DFT results

With r2SCAN, we obtain for an In atom (bonded to 4 O and 1 H; to 4 O without the defect; 1.97 Å from the defect) at interstitial H (charge -1; as H on metal; nearest metals Ga at 1.7 Å, In at 2.0 Å, In at 2.7 Å, Ga at 3.1 Å and Ga at 3.1 Å) in amorphous InGaZnO4 quenched at 270 K/ps (remark: not checked against measurements; a learned potential made the glass; usually not the lowest form at this charge; without the cell's charged background, about 0.2 eV higher per unit of positive charge; with the core hole its sign may differ) an initial-state In 1s core-level shift (CLS) from the mean In binding energy in the defect-free film of -0.17 eV and an initial-state chemical shift of the In 1s XPS binding energy from the same atom's defect-free value of -0.23 eV.